Q: What does HSE give for Ca$_{2}$Zn$_{3}$Se$_{5}$ [R3m]?
A: The calculated band gap is 2.39 eV.

Task: estimate the LDA result for BaZn$_{2}$GeGa [I4mm].
Answer: volume 20.3 Å³ per atom

Task: estimate the MACE-MPA-0 (machine-learned potential) result for Pt10PbGe [P-1] (remark: without LO-TO splitting).
Answer: highest zone-center phonon 214 cm⁻¹

Task: estimate the GGA-PBEsol result for Cd$_{3}$Hg$_{2}$SeTe$_{4}$ [R3m] (-1.6% biaxial strain in the (10-10) plane).
Answer: volume 32.6 Å³ per atom

Task: estimate the GGA-PBEsol result for NaSbO2 [C2/c].
Answer: volume 15.2 Å³ per atom

Q: What does GGA-PBEsol give for MgCdZn$_{3}$S$_{5}$ [R3m] (remark: without LO-TO splitting)?
A: The highest zone-center phonon is 392 cm⁻¹.

Task: estimate the GGA-PBEsol result for BaZrSe$_{3}$ [Cmmm] (remark: doubtful: the gap is so narrow that the bands may be crossed or inverted).
Answer: calculated band gap 0.08 eV

Q: What does r2SCAN+rVV10 give for YNiP$_{2}$ [I$\bar{4}$m2]?
A: The volume is 16.4 Å³ per atom.